1. tetragonal Ga₃Ca₅ (space group I4/mcm, No. 140): r²SCAN formation energy from the elements -0.44 eV atom⁻¹
2. orthorhombic AgBa₂O₃ (space group Immm, No. 71): r²SCAN formation energy from the elements -2.04 eV atom⁻¹
3. rhombohedral Sr₂NI (strontium nitride iodide) (space group R3̄m, No. 166): r²SCAN formation energy from the elements -1.30 eV atom⁻¹
4. LaMnRhSi2 (space group I-4m2): r²SCAN formation energy from the elements -0.88 eV atom⁻¹
5. tetragonal FeCaB (space group P4/nmm, No. 129): r²SCAN+rVV10 formation energy from the elements -0.14 eV atom⁻¹
6. cubic Al₁₆Rh₇Hf₆ (space group Fm3̄m, No. 225): r²SCAN formation energy from the elements -0.86 eV atom⁻¹
7. Sc3IrC4 (space group C2/m): r²SCAN formation energy from the elements -0.62 eV atom⁻¹
8. orthorhombic Ca₄Ge₃O₁₀ (space group Cmce, No. 64): r²SCANh formation energy from the elements -2.50 eV atom⁻¹
9. tetragonal CrNb₂B₂ (space group P4/mbm, No. 127): r²SCAN formation energy from the elements -0.66 eV atom⁻¹
10. triclinic In₂O₅P (space group P1̄, No. 2): r²SCAN formation energy from the elements -2.10 eV atom⁻¹
11. hexagonal BiAgCa (space group P6₃mc, No. 186): r²SCAN formation energy from the elements -0.65 eV atom⁻¹
12. ScSi (space group Fm-3m): r²SCAN formation energy from the elements -0.38 eV atom⁻¹